Simulation summary

[PBEsol] Re diffusion along the coincidence interface of Ru(0001) with Ti-terminated TiN(111), matched at 16:13 surface cells, rotated by 13.9°, TiN strained by 0.3% and 0.3% (remark: the same calculation in r2SCAN missed its lab check; an idealized interface): vacancy-mediated migration barrier of substitutional Re on Ru sites along [2-1-10], as an Re–vacancy pair = 2.91 eV, vacancy-mediated migration barrier of substitutional Re on Ru sites along [01-10], as an Re–vacancy pair = 2.91 eV